Simulation summary

1. AlV3Mn2S8 [R-3m, rhombohedral]: PET-OMat-S (machine-learned potential) shear modulus (VRH average) 18.00 GPa, isotropic Young's modulus in the Voigt–Reuss–Hill (VRH) scheme 50.09 GPa, C11 96.43 GPa, C12 69.33 GPa, C13 58.38 GPa, C33 130.4 GPa